Relaxed structures from a DFT study of these cases:
- Mo(CO)6 adsorbed on Si0.5Ge0.5(100), with OH on each dimer's Si and H on its Ge, on alternate sides of the row
- the reaction Mo(CO)6 → Mo(CO)5* + CO on Si0.5Ge0.5(100), with OH on each dimer's Si and H on its Ge, on alternate sides of the row

They can include metastable forms and reference structures, such as a clean host or a free molecule. Learned potentials proposed many of the starting structures, and made any amorphous part.

A slab (C6Ge28H24MoO10Si28), relaxed in r2SCAN+rVV10 with the first 32 atoms held:
97
Lattice="11.0667 0 0 0 11.0667 0 0 0 32.5" pbc="T T F"
H 3.598 0.842 6.015
H 9.121 0.841 6.006
H 4.704 1.916 6.021
H 10.257 1.954 6.036
H 0.807 3.582 6.037
H 6.372 3.599 6.017
H 1.93 4.685 6.029
H 7.483 4.721 6.046
H 9.133 6.326 6.044
H 3.584 6.371 6
H 4.724 7.488 6.036
H 10.237 7.505 6.044
H 0.831 9.102 6.049
H 6.342 9.119 6.042
H 1.928 10.234 6.017
H 7.467 10.225 6.018
Ge 2.767 0 6.959
Ge 8.3 0 6.959
Si 0 2.767 6.959
Ge 5.533 2.767 6.959
Ge 2.767 5.533 6.959
Si 8.3 5.533 6.959
Si 0 8.3 6.959
Si 5.533 8.3 6.959
Si 1.383 1.383 8.343
Ge 6.917 1.383 8.343
Si 4.15 4.15 8.343
Ge 9.683 4.15 8.343
Si 1.383 6.917 8.343
Si 6.917 6.917 8.343
Ge 4.15 9.683 8.343
Ge 9.683 9.683 8.343
Si 2.721 2.808 9.672
Si 0.047 5.514 9.704
Ge 5.54 5.527 9.722
Ge 2.755 8.276 9.742
Si 8.256 8.305 9.684
Si 5.545 11.051 9.715
Ge 0.001 0.044 9.761
Ge 8.336 2.739 9.789
Ge 4.108 1.386 10.988
Ge 9.659 6.905 10.986
Si 1.36 4.121 11.132
Si 6.94 4.159 11.069
Si 1.399 9.702 11.059
Si 9.726 1.402 11.229
Ge 4.166 6.913 11.215
Ge 6.908 9.671 11.161
Ge 5.527 2.775 12.369
Si 8.284 5.547 12.369
Ge 11.046 8.333 12.365
Si 2.762 11.059 12.369
Si 0.042 2.762 12.594
Ge 2.727 5.481 12.6
Si 5.542 8.305 12.623
Ge 8.348 11.061 12.623
Si 6.975 6.846 13.841
Si 4.096 9.765 13.823
Si 1.454 1.281 13.854
Ge 6.833 1.423 13.918
Ge 9.651 4.252 13.868
Ge 1.29 6.976 13.907
Si 9.771 9.618 13.922
Ge 4.207 4.074 13.954
Si 5.025 0.418 15.121
Ge 7.753 3.34 15.107
Si 6.031 5.088 15.117
Ge 8.774 7.796 15.119
Ge 2.286 8.855 15.097
Si 0.517 10.557 15.104
Ge 3.286 2.151 15.15
Si 10.524 6.093 15.154
O 0.076 2.828 16.347
H 2.892 2.49 16.6
H 8.126 2.989 16.558
H 8.361 8.158 16.555
H 2.665 8.517 16.552
O 5.388 10.909 16.627
O 5.561 5.486 16.654
O 0.11 10.907 16.684
O 10.887 5.788 16.752
H 0.75 5.632 16.938
H 6.078 0.278 17.134
H 6.246 5.794 17.256
H 0.748 10.628 17.346
C 10.726 2.809 17.408
O 7.728 0.763 18.429
O 8.106 5.244 18.556
C 8.549 1.487 18.764
C 8.787 4.374 18.849
Mo 10.017 2.797 19.329
C 0.198 1.208 19.673
O 0.896 0.311 19.796
C 0.425 4.147 19.817
O 1.241 4.911 20.045
C 9.341 2.776 21.274
O 8.974 2.756 22.354
